| compound | case | method | remark | quadrupole interaction constant C_Q of the ⁷¹Ga nucleus [MHz] | EFG tensor asymmetry |
|---|---|---|---|---|---|
| low-density a-InGaZnO₄ (ρ = 4.75 g/cm³) | Ga atom (bonded to 4 O; 3.88 Å from the defect) at an O vacancy (charge 0; the missing O was bonded to 2 In and 1 Ga; nearest metals Ga at 1.4 Å, In at 1.7 Å, In at 2.3 Å, Ga at 3.3 Å and Zn at 3.8 Å) | r²SCAN | such values missed their lab check; a learned potential made the glass; the sign means little, as η is near 1 | 22.3 | 0.90 |